Ge(111), with one H on each top Ge atom, after replacing 0.8 H per nm² by Cl, removal of one surface atom as GeCl(g), 1.25 nm² cell by rev-vdW-DF2//r2SCAN+rVV10 (remark: not checked against measurements; an upper bound) → energy cost of removal at the easiest site found, with any ligands abstracted from the surface 4.13 eV
chlorine incorporated in place of oxygen in an amorphous In-Ga-O network (In-to-Ga ratio of 2 to 1), at the oxygen site with four indium nearest neighbours at 2.08, 2.14, 2.15 and 2.40 Å prior to defect formation by r²SCAN (remark: a learned potential made the glass; not checked against measurements; one site in one model) → Fermi level, counted upwards from the conduction band minimum, at which the ion takes two electrons and parts into a neutral O vacancy and a distant ion (charge +1) 0.66 eV
ordered In0.25Al0.75P (No. 215), Nb atom occupying an Al lattice site, ordered alloy by HSE (remark: a charge may not be stable) → most positive stable charge state 2 e, lowest charge state that is stable -1 e
amorphous In-Ga-Zn oxide (In:Ga:Zn = 1:1:2), O atom (bonded to 2 Ga and 1 Zn; 2.91 Å from the defect) at an O vacancy holding one H (charge -1; as H on metal; the missing O was bonded to 2 Ga and 1 Zn; nearest metals Ga at 1.5 Å, Ga at 1.7 Å, Zn at 2.1 Å, Zn at 3.2 Å and Zn at 3.4 Å) by HSE06 on r2SCAN geometries (remark: such values missed their lab check; a learned potential made the glass; metals trap two of the electrons, and in HSE06 such forms are almost never as stable as charge +1) → ¹⁷O QCC (C_Q) 5.34 MHz
initially clean Ru(0001) surface with Br at a coverage of 1.3 × 10¹⁴ cm⁻², recoil ejection of Br from the surface, Br recoil perpendicular to and away from the surface, outermost site, 3 Br–Ru surface bonds, cell area 0.76 nm², 0 K by PBEsol on r2SCAN geometries (remark: the same calculation in r2SCAN missed its lab check on differences between elements' cohesive energies) → unrelaxed binding energy of Br (cost of removal as a neutral atom, all atoms fixed) 4.04 eV
amorphous Ga-Zn oxide (Ga:Zn = 1:2), Zn atom (bonded to 4 O; to 3 O without the defect; 1.81 Å from the defect) at an O vacancy (charge 0; the missing O was bonded to 4 Zn; nearest metals Zn at 1.7 Å, Zn at 1.8 Å, Zn at 2.0 Å, Zn at 3.1 Å and Zn at 3.3 Å) by r²SCAN (remark: not checked against measurements; a learned potential made the glass; with the core hole its sign may differ) → Zn 1s XPS binding energy shift (initial-state approximation) referenced to the mean of all Zn sites in the defect-free film 0.67 eV, initial-state contribution to the Zn 1s binding energy shift, referenced to the same atom with no defect present 0.24 eV
wurtzite ZnO (P63mc), Cu on Zn's site next to Sn on Zn's site, charge +2, spin 1/2, about C1 symmetry, nucleus: O with 1 Cu at 1.91 Å and 3 Zn at 1.97 to 2.00 Å, 1.91 Å from the atom with the most spin by HSE → site-projected net spin of p character (PAW sphere) 0.075 electrons
formation of TaF4 and GeH3F from TaF5 and GeH3 via gas-phase abstraction by ωB97X-D3(BJ) → reacting Ta-F bond length in reactant 1 1.85 Å, Ta–F Mayer bond order in the first reactant (reacting bond) 1.07, Hirshfeld charge q_Ta in reactant 1 1.04 e
amorphous InGaZnO_x (In/Ga/Zn molar ratio 1/1/4), O atom (of a hydroxyl; neighbours Zn at 2.05 Å (which has 4 O), Zn at 2.08 Å (4 O), In at 2.48 Å (5 O); H at 0.968 Å; 0.97 Å from the defect) at an O vacancy holding two H (charge +2; as one H on metal and a hydroxyl; the missing O was bonded to 1 In, 1 Ga and 2 Zn; nearest metals Ga at 1.9 Å, Zn at 2.0 Å, In at 2.6 Å, Ga at 3.3 Å and Zn at 3.5 Å) by HSE06 on r2SCAN geometries (remark: such values missed their lab check; a learned potential made the glass; the structure isn't a minimum in HSE06) → ¹⁷O QCC (C_Q) -6.57 MHz, quadrupole asymmetry parameter η 0.66
θ-aluminum oxide (No. 12), Mg–Hf complex (Mg(Al)–Hf(Al)), charge state +1, total spin 1/2, Al sites with CN = 6 (avg. Al–O 1.93 Å) and CN = 6 (avg. 1.93 Å), point group ≈ C1 by PBEsol on HSE06 geometries (remark: HSE06, which gave the structure, may spread the hole too far) → spin population summed over all Al atoms -0.01 electrons, spin population summed over all Hf atoms 0.00 electrons, spin population summed over all Mg atoms 0.00 electrons, spin population summed over all O atoms 1.01 electrons
α-cristobalite SiO2(101) surface with 4.9 NH2 groups per nm², etch step (*O)2SiF2 + HF(g) + HF(g) → (*O)SiF3 + *OH + HF(g) (HF breaking the Si-O back bond, with a second HF as the proton's relay; once the site has reacted with 1 HF), supercell cross-section 1.63 nm² by HSE06-D3(BJ)//r2SCAN+rVV10 with a ωB97M-V cluster correction (remark: not checked against measurements; a better way to the gas may need less; the surface is metastable, as it has a lower form) → E_des of the gaseous product 0.43 eV
amorphous InGaZnO_x (In/Ga/Zn molar ratio 2/1/2), H on metal at an O vacancy holding two H (charge +2) by r²SCAN (remark: such values missed their lab check, which had only other elements; a learned potential made the glass; some sites aren't minima in HSE06; some sites include a lasting rearrangement of the glass) → ²H nuclear quadrupole coupling constant C_Q (mean absolute value, 7 sites) 0.055 MHz, ²H C_Q magnitude (min. of 7 sites) 0.029 MHz, maximum magnitude of the ²H quadrupolar coupling constant C_Q over 7 sites 0.075 MHz, 1σ variation over 7 sites in the unsigned ²H NMR quadrupolar coupling C_Q 0.017 MHz
the reaction Hf(MeCp)2* → Hf(MeCp)* + (MeCp)* on Si-terminated HfSi(210) (axes b < c < a) by rev-vdW-DF2 → length of the breaking Hf-C bond in the transition state 3.28 Å, absolute value of the transition-state imaginary frequency, frozen slab 39 cm^-1, net Bader charge of the adsorbate at the transition state 0.09 e, ZPE correction to the forward barrier 0.02 eV
InGaZnO4 (IGZO) (No. 10), Sn–N complex (Sn(Ga)–N(O)), cation-ordered structure, O site coordinated by 2 Ga + 2 Zn, average distance 2.03 Å, total magnetic moment 1 μB for q = +1 and 0 μB for q = 0, metastable configuration for q = 0 by r²SCAN (remark: such energies were too low in their lab check) → Eem for electron capture at q = +1 (vertical, if radiative) 0.30 eV, vertical optical transition energy for hole ionization at q = +1 1.49 eV
the reaction Mo(CH2CHCH2)Cp(CO)2* → Mo(CH2CHCH2)Cp(CO)* + CO* on Mo(110) precovered with 4.6 O per nm², 1.75 nm² cell by optB88-vdW//rev-vdW-DF2 (remark: the same calculation in rev-vdW-DF2 missed its lab check on clean surfaces' barriers) → intrinsic activation energy of the surface step, from the adsorbed reactant 0.38 eV
F⁻-induced Si–Si bond scission in the silicon model cluster SiF3–SiH2SiH3 in water, explicit solvation by 3 further H2O, 1 mol dm⁻³ etchant, by an associative mechanism by LC-ωPBE-D3(BJ)/SMD//B3LYP-D4 (remark: this method missed its lab check; no saddle was found, so a constrained structure stands in for it) → free energy of the Si–F bond-forming transition state TS1 relative to the isolated reactants at 25 °C 28.9 kJ mol⁻¹
MoC (molybdenum monocarbide) (No. 187), W diffusion via vacancies, substitutional on the Mo site, paired with V_Mo by r²SCAN (remark: this method missed its lab check) → Ea for diffusion at constant cv 3.40 eV
wurtzite gallium nitride, N–P complex (N(i)–P(N)), charge -1, C1 symmetry, local vibrational mode: the 2nd highest of 3 found about its light atoms, in a phonon gap by RPBE at r2SCAN's lattice (remark: its lab check passed, but had no case like this) → ν_harm 387 cm^-1
C (Fd-3m), Co on C's site, charge -2, spin 3/2, about Td symmetry, nucleus: C with 4 C at 1.49 to 1.56 Å, 2.56 Å from the atom with the most spin, mean of 12 alike by DD-PBE0 on HSE06 geometries → isotropic HFCC for ¹³C 0.48 MHz, anisotropic ¹³C HFC A_aniso (A∥ = A_iso + 2A_aniso) 0.83 MHz, N↑ − N↓ in the atom's Voronoi cell 0.014 electrons
Pd (palladium) (No. 225), interstitial I, p(HI) = p(H2) = 1 bar, assuming no compound formation by PBEsol on rescaled r2SCAN geometries (remark: not checked against measurements; run without spin, though r2SCAN would give the crystal moments; the small cell strains the interstitial, raising its energy) → base-10 logarithm of the solid solubility of iodine at 100 °C in atoms per matrix atom -67.0, base-10 logarithm of the solid solubility of iodine at 400 °C in atoms per matrix atom -39.2, base-10 logarithm of the solid solubility of iodine at 800 °C in atoms per matrix atom -26.2
gaseous RuMeF2, name: difluoro(methyl)ruthenium by G0W0@ωB97X-D3(BJ)//ωB97X-D3(BJ) (remark: not checked against measurements) → ionization energy of occupied level 19, counted from the highest, degenerate levels grouped 35.6 eV
the aqueous cleavage of the Si-Ge bond of SiH2(GeH3)-GeH3 (a cluster model of SiGe) by water, no further explicit waters, etchant at 1 mol/L, direct path with no adduct by ωB97M-V/C-PCM//B3LYP-D4 (remark: this method missed its lab check; ωB97M-V's barriers for Ge and SiGe are far above those from measured etch rates) → activation free energy at 25 °C (largest rise from the reactants or any earlier minimum) 163.3 kJ mol⁻¹, base-10 logarithm of the per-bond Eyring rate (s⁻¹) in neat water at 25 °C -15.8
Ti substituting for Al at the coincidence interface of Al3Sc(111) with N-terminated TiN(111), 0.87 nm² of interface per solute atom, surface cell ratio 1:4, relative rotation 0°, residual TiN strain -3.4% / -3.4% by r²SCAN (remark: this method missed its lab check; an idealized interface, with no sites tried inside the TiN; the conductor would break within itself first) → solute-induced change in the work of separation per solute atom in the Rice-Wang model, solute on the Al3Sc side after fracture (negative = embrittling) 1.61 eV, change in interfacial work of separation ΔW_sep per area, solute on the Al3Sc side after fracture 0.30 J m⁻²
m-zirconium dioxide, Si–Al complex (Si(Zr)–Al(Zr)), net charge -1 e by r²SCAN → Bader charge of one O atom 2.9 Å from the defect center (lower value of the 2 types at that distance) -1.49 e, Bader charge of one O atom 2.9 Å from the defect center (higher value of the 2 types at that distance) -1.38 e, Bader partial charge q on one zirconium atom lying 3.1 Å from the defect center 2.64 e, Bader partial charge q on one oxygen atom lying 3.4 Å from the defect center -1.29 e, Bader partial charge q on one oxygen atom lying 3.5 Å from the defect center -1.42 e, Bader partial charge q on one oxygen atom lying 3.9 Å from the defect center -1.29 e